Calculated properties

[r2SCAN+rVV10] Mo3WSi8(010) surface (Immm), film thickness 3.9 Å: electron work function = 4.51 eV
[MACE-MPA-0 (machine-learned potential)] Nb3As3I2Br (Cm) (remark: doubtful: the cell and its end members may not have kept one structure): mixing energy relative to NbAsI and NbAsBr in the Cm structure = 3.372 meV/atom
[DFT-PBEsol] Cr3B4(100) surface (Immm), film thickness 7.2 Å (remark: doubtful): electron work function = 4.80 eV [measured: Cr3B4 (Immm): work function 3.14 eV (298 K)]
[PW91] titanium(IV) oxide(B) (C2/m), (001) face, film thickness 18.8 Å: electron affinity = 4.23 eV [measured: TiO2 (phase not stated): electron affinity 4 eV]